DFT results

Calculations on Ca4GeTe5 (space group R-3m) with r²SCAN+rVV10 yield a shear modulus of 29 GPa and a Young's modulus of 71 GPa. Calculations on Pt2AlO6 (space group P4_2/mnm) with r²SCAN yield a volume of 10.2 Å³/atom. Calculations on Zr2Nb3C4O (space group R-3m) with r²SCAN yield a net moment of 0.00 μB/atom. Calculations on the (11-1) surface of NaCdBS3 (space group Cc) with r²SCAN+rVV10 yield a surface energy of 0.56 J/m2. With r²SCAN+rVV10, we obtain for Ti2InO (space group P6_3/mmc) an energy of formation of -1.48 eV/atom. With r²SCAN, we obtain for Tl3Au5S4 (space group R-3m) a shear modulus of 4 GPa and a Young's modulus of 12 GPa. With HSE06, we obtain for Ca5Si2N6 (space group C2/m) (temperature: 300) a lattice thermal conductivity along c at 300 K by the Boltzmann equation in HSE06 of 1.87 W/(m K). With r²SCAN, we obtain for Si2O3 (silicon sesquioxide) (space group P6_322) a net moment of 0.00 μB/atom. With r²SCAN, we obtain for the (010) facet of NbTcB3 (space group Cmcm) a surface energy of 2.35 J/m2. With HSEsol, we obtain for CsLiGa2S2Cl4 (space group P1) a net moment of 0.00 μB/atom. With r²SCAN+rVV10, we obtain for Zn4TeS3 (space group I-42m) an energy of formation of -0.82 eV/atom. With r²SCAN, we obtain for the (112) facet of Na4ScAs (space group P4/nmm) a work function of 2.88 eV. With HSE06, we obtain for CuZn2S2I (space group P3m1) a calculated least direct gap of 2.05 eV. Calculations on DyAlB4 (space group Cmmm) with PBEsol yield a resistivity at 300 K of a square wire 8 nm wide of 17.5 μΩ cm. Calculations on Ti9Ge5Si2 (space group I-42m) with PBEsol yield a shear modulus of 63 GPa and a Young's modulus of 165 GPa. With r²SCAN, we obtain for the (010) facet of ZnAlON (space group Pca2_1) an ionization energy of 5.77 eV. With HSE06, we obtain for CuAl3SiAs4Se (space group P1) (temperature: 300) a lattice thermal conductivity in its best direction at 300 K by the Boltzmann equation in HSE06 of 12.48 W/(m K), a mean lattice thermal conductivity with one isotope of each element at 300 K by the Boltzmann equation in HSE06 of 11.93 W/(m K), a share of the heat-carrying phonons' scattering that is by four-phonon collisions at 300 K by the Boltzmann equation in HSE06 of 9.0 %, a free path beyond which half of the heat is carried at 300 K by the Boltzmann equation in HSE06 of 244.0 nm, a lattice thermal conductivity along a at 300 K by the Boltzmann equation in HSE06 of 11.99 W/(m K) and a lattice thermal conductivity along b at 300 K by the Boltzmann equation in HSE06 of 11.78 W/(m K). Calculations on Mg4Ti2Ta3N9 (space group P-3m1) with r²SCAN yield a volume of 10.1 Å³/atom. Calculations on Se8S (space group C2) with r²SCAN yield a density of 4.20 g/cm³, an energy above competing phases of 15 meV/atom and a cohesive energy of 2.56 eV/atom. Calculations on Ga2SiO5 (space group P-1) with HSE06 yield a calculated least direct gap of 5.68 eV. Calculations on PbAlAsO6 (space group P312) with DD-r²SCANH with spin-orbit coupling yield an excess of the least direct gap over the band gap by DD-r2SCANH of 0.11 eV. Calculations on CaN4 (space group Pnma) with r²SCAN yield a bulk modulus of 58 GPa. With phonons at Γ and the response to a field (r²SCAN), we obtain for GaSbTe (space group Pnma) (temperature: 600, bands: hse06, carriers: electrons, doping: 19) a static permittivity, as AMSET was given it of 14.4 and a polar phonon's effective energy of 22 meV. With r²SCAN+rVV10, we obtain for Sm6Ni20As13 (space group P-6) a density of 8.84 g/cm³, an energy above competing phases of -20 meV/atom and a states at Fermi level of 0.59 per eV per atom.